Calculated properties

Crystal, Symmetry, Case, Method, Calculated band gap [eV]
C18H10Cl2O2S2, P2_1/c, -, r2SCAN+D3(BJ), 1.3
GeP2O6F2, P-3, -, DD-r2SCANH, 10.0
TiCa2O4, I4/mmm, -, r2SCAN meta-GGA, 2.4
MoSi4C5, R3m, "(0001) biaxial strain, ε = +1%", GFN1-xTB (tight binding), 0.0
HgCd2PbSe4, Ama2, -, TASK, 1.3
SnLi2O3, Cmc2_1, -, HSE06 hybrid DFT, 3.8
LiCdBN2, I-4m2, -, HSEsol, 2.5
TlKCl4, I4_1/a, "(100) biaxial strain, ε = +4.5%", evGW@r2SCAN, 6.1